First-principles data

IrPt2Sn4 (R-3m) / DFT-r2SCAN (remark: metallic, and in good metals electrons carry most of the heat) / bulk over shear modulus: 2.93 / longitudinal sound speed: 3.99 km/s / transverse sound speed: 1.93 km/s / mean sound speed: 2.17 km/s / Debye temperature: 234 K / minimum lattice thermal conductivity: 0.57 W/(m K)
Ba2CaCuCr2F14 (C2/c) / r²SCAN+U / bulk over shear modulus: 2.02 / longitudinal sound speed: 4.70 km/s / transverse sound speed: 2.56 km/s / mean sound speed: 2.86 km/s / Debye temperature: 357 K / minimum lattice thermal conductivity: 0.96 W/(m K)
Sc4Pd2CuAl (R-3m) / DFT-r2SCAN (remark: metallic, and in good metals electrons carry most of the heat) / bulk over shear modulus: 2.60 / longitudinal sound speed: 5.31 km/s / transverse sound speed: 2.68 km/s / mean sound speed: 3.00 km/s / Debye temperature: 341 K / minimum lattice thermal conductivity: 0.86 W/(m K)
Ni9Hf2Sc (P4/mmm) / DFT-r2SCAN (remark: metallic, and in good metals electrons carry most of the heat) / bulk over shear modulus: 2.02 / longitudinal sound speed: 5.47 km/s / transverse sound speed: 2.99 km/s / mean sound speed: 3.33 km/s / Debye temperature: 427 K / minimum lattice thermal conductivity: 1.2 W/(m K)